Calculated properties

GaNb4Se8 in F-43m, compare: mixture | RPBE against the same mixture relaxed again | energy in RPBE above the mixture of its competing phases 29 meV per atom
Ca3Pt7Si4 in C2/m, compare: mixture | RPBE against the same mixture relaxed again | energy in RPBE above the mixture of its competing phases 47 meV per atom